Simulation summary

amorphous oxide of Ga and Zn in the atomic ratio 2:1, Ga atom (bonded to 4 O; 2.94 Å from the defect) at an O vacancy (charge 0; the missing O was bonded to 2 Ga and 1 Zn; nearest metals Ga at 1.5 Å, Ga at 1.5 Å, Zn at 2.3 Å, Ga at 2.9 Å and Ga at 3.3 Å) by r2SCAN (remark: such values missed their lab check; a learned potential made the glass; the sign means little, as η is near 1) -> quadrupole coupling C_Q of ⁷¹Ga -17.7 MHz, field-gradient asymmetry η 0.99